Calculated properties

When NaInSTe in Cc is calculated with HSE06 hybrid DFT, the calculated bandgap is 2.38 eV.

We ran HSE06 hybrid DFT on SnSi3 in R3m ((0001)-plane biaxial strain: +1.6%) and found that its calculated bandgap is 0.79 eV.

We ran HISS on MgYAlPb2 in P3m1 and found that its calculated bandgap is 0.00 eV.

We ran HSE06 hybrid DFT on MgAgZn in I4mm and found that its calculated bandgap is 0.00 eV.

When AuIn2 in Fm-3m ((110)-plane biaxial strain: +0.5%) is calculated with r2SCAN meta-GGA, the calculated bandgap is 0.00 eV. Measurements on unstrained AuIn2 (Fm-3m) find a band gap of 0 eV (a metal, no gap).

We ran DFT (PBEsol) on TiAlC2 in P3m1 (lattice parameters set to WAlC2 values) and found that its calculated bandgap is 0.00 eV.

We ran r2SCAN+rVV10 on ZrPt2S2Te4 in P3m1 (+1.5% biaxial strain in the (0001) plane) and found that its calculated bandgap is 0.00 eV.

When HfTi2Cu3 in P-3m1 (lattice parameters set to HfTi2Zn3 values) is calculated with HSE06 hybrid DFT, the calculated bandgap is 0.00 eV.

We ran r2SCAN+rVV10 on PbGe2Si7 in R3m and found that its calculated bandgap is 0.00 eV.

We ran HSE06 hybrid DFT on Zn4SSeTe2 in P3m1 and found that its calculated bandgap is 1.46 eV.

When ScAl5N6 in P-4m2 ((110)-plane biaxial strain: +1.6%) is calculated with evGW@r2SCAN, the calculated bandgap is 4.53 eV.

We ran HSE06 hybrid DFT on β-lithium antimonide ((001)-plane biaxial strain: +2%) and found that its calculated bandgap is 1.05 eV. Experimentally, unstrained Li3Sb (β, Fm-3m) has a band gap of 1.25 eV.